Simulation summary

Within r²SCAN ΔSCF on r²SCAN+rVV10 geometries, a surface Zr atom (bonded to 6 O, and to O of the adsorbate; 1.3 Å below the adsorbate-free surface's top heavy atom) beside intact adsorbed EtCOOH on clean monoclinic ZrO₂(1̄11) slab (surface coverage 0.75 nm⁻²) (remark: its lab check passed, but had no case like this; its calibration, in a metal, may not carry over; at best metastable, as a reacted form is lower; a bond of the surface opens; less sure for a transition metal in a compound) is found to have a core-level Zr 3d5/2 binding energy (from the vacuum level of the adsorbate-free surface, calibrated to one measured line) of 186.82 eV.